Calculated properties

monoclinic In6N3PAs2 (Cm, No. 8), C_N defect (site 2 of 3), on 1 of 9 sublattice sites by DFT (PBEsol) → calculated HOMO-LUMO gap 0.000 eV
rhombohedral TaLa2KO6 (R3, No. 146), neutral v_O defect (4-fold site), 30-atom supercell, referenced to the pure elements by HSE06 hybrid DFT (remark: doubtful: it includes the strain energy of another functional's geometry) → defect formation energy 6.29 eV
tetragonal RuV8 (I4/mmm, No. 139), Nb_V defect (next to 2 Ru and 6 V), on 1 of 24 sublattice sites by PET-OMat-S (machine-learned potential) → substitutional energy 0.39 eV
hexagonal GaIr3Y2 (P6_3/mmc, No. 194) by BEEF-vdW → density of states N(E) averaged over approximately EF ± 0.4 eV 0.613 states/eV per atom
(100)-oriented orthorhombic CdSe surface (Pmmn, No. 59), 10.8 Å thick by MACE-MPA-0 (machine-learned potential) → surface energy 0.24 J/m²
orthorhombic Al12NiRu (Amm2, No. 38), neutral v_Al defect (next to 9 Al, 1 Ni and 1 Ru), 28-atom supercell, referenced to the pure elements by HSE06 hybrid DFT (remark: doubtful: it includes the strain energy of another functional's geometry) → defect formation energy -0.31 eV
monoclinic Al4Au4YSr3 (Pm, No. 6) by r2SCAN meta-GGA → calculated bandgap 0.00 eV
(11-20)-oriented trigonal ZnCdMgSe3 surface (P3m1, No. 156), 4.2 Å thick by TASK → calculated direct band gap 3.920 eV
trigonal Ga2InP2As (P3m1, No. 156), C_As defect (site 2 of 2), on 1 of 6 sublattice sites by PET-OMat-S (machine-learned potential) → substitutional energy 2.66 eV
MgRh3In2 (P-3m1), (10-10) surface, 15.5 Å film by MS-PBEl → density of states N(E) averaged over approximately EF ± 0.2 eV 0.398 states/eV per atom
tetragonal InCuTiMg (P4mm, No. 99) by DFT (PBEsol) → Debye temperature ΘD from the average sound velocity 340.4 K
hexagonal CrMoC2 (P6_3/mmc, No. 194) by DFT (PBEsol) → E_form -0.06 eV atom⁻¹
hexagonal Cu3LaGe2 (P6_3/mmc, No. 194) by HSE06 hybrid DFT → density of states N(E) averaged over approximately EF ± 0.4 eV 0.314 states/eV per atom
Y2C (P-3m1), (11-20) surface, 5.3 Å film by DFT (PBEsol) → density of states N(E) averaged over approximately EF ± 0.2 eV 0.931 states/eV per atom
cubic TaHfBa2O6 (Fm-3m, No. 225), Rb_Ba defect, on 1 of 8 sublattice sites by r2SCAN+SOC → density of states N(E) averaged over approximately EF ± 0.4 eV 0.173 states/eV per atom
(10-10)-oriented trigonal CoIr2Sc3 surface (P-3m1, No. 164), 7.7 Å thick by r2SCAN meta-GGA (remark: doubtful) → surface energy 2.09 J/m²
tetragonal ZnIr2Fe (P4/mmm, No. 123), Pt_Ir defect, on 1 of 16 sublattice sites by DFT (PBEsol) → density of states N(E) averaged over approximately EF ± 0.4 eV 0.880 states/eV per atom, cell spin magnetic moment 0.000 Bohr magnetons, largest atomic spin magnetic moment 2.343 Bohr magnetons
tetragonal BiInMg14 (P4/mmm, No. 123) by r2SCAN+D3(BJ) → density of states N(E) averaged over approximately EF ± 0.4 eV 0.391 states/eV per atom
KScSeS (C2/m) by r2SCAN meta-GGA → calculated density 3.299 g/cm3, mean nearest-neighbour (NN) spacing 2.792 Å, lattice parameter a 14.98 Å, unit-cell parameter b 3.914 Å, cell length c 6.773 Å, cell angle beta (conventional cell) 98.53 degrees
monoclinic VNb3Ta4C8 (P2/m, No. 10), neutral C_i defect, 32-atom supercell, referenced to the pure elements by mBEEF (remark: doubtful: it includes the strain energy of another functional's geometry) → defect formation energy 4.03 eV
(010)-oriented monoclinic Ti2Se3 surface (P2_1/m, No. 11), 7.0 Å thick by DFT-LDA → E_vac − E_VBM 5.13 eV
tetragonal CrTiHf2N4 (I-4m2, No. 119), W_Cr defect, on 1 of 4 sublattice sites by PBEsol+DMFT → largest persistent d-electron local moment in the paramagnet 2.864 Bohr magnetons, largest instantaneous d-shell magnetic moment 3.121 Bohr magnetons
ScPdIn5 (P4/mmm), Zr substituting for Sc, 1 in 4 by DFT-LDA → density of states N(E) averaged over approximately EF ± 0.4 eV 0.432 states/eV per atom
In2Al6P5As3 (P3m1), neutral P vacancy (site 3 of 5), 48-atom cell by r2SCAN+rVV10 → largest atomic spin magnetic moment 0.088 Bohr magnetons
hexagonal ordered ZrPtGa0.5Al0.5 (P-6m2, No. 187), Si_Ga defect, on 1 of 6 sublattice sites by r2SCAN+rVV10+SOC (remark: doubtful: it includes the strain energy of another functional's geometry) → substitutional energy -0.10 eV
Ag2Al (C2/c) by r2SCAN+D3(BJ) → density of states N(E) averaged over approximately EF ± 0.2 eV 0.294 states/eV per atom
(110)-oriented tetragonal Mg3BN3 surface (P4/mmm, No. 123), 4.4 Å thick by DFT (PBEsol) → electron affinity χ 3.25 eV
(001)-oriented tetragonal Hf2CN surface (I4_1/amd, No. 141), 9.1 Å thick by r2SCAN+D3(BJ)-ATM → density of states N(E) averaged over approximately EF ± 0.2 eV 0.153 states/eV per atom
(110)-oriented orthorhombic Co4IrFe surface (Pmmm, No. 47), 4.1 Å thick by DFT (PBEsol) (remark: not the ground state) → surface energy 2.43 J/m²
monoclinic In2Cu3Pd4 (C2/m, No. 12) by DFT (PBEsol) → atomic volume 14.6 A^3/atom
tetragonal AgAuBaGe2 (I-4m2, No. 119) by PET-MAD-S 1.6 (machine-learned potential) → GH 32.73 GPa, E_Hill 84.45 GPa, elastic tensor component C11 109.3 GPa, elastic tensor component C12 33.44 GPa, elastic tensor component C13 54.16 GPa, elastic tensor component C33 103.4 GPa
trigonal ZrHfCN (P3m1, No. 156), neutral v_C defect (site 2 of 3), 36-atom supercell, referenced to the pure elements by HSE06 hybrid DFT (remark: doubtful: it includes the strain energy of another functional's geometry) → defect formation energy 1.97 eV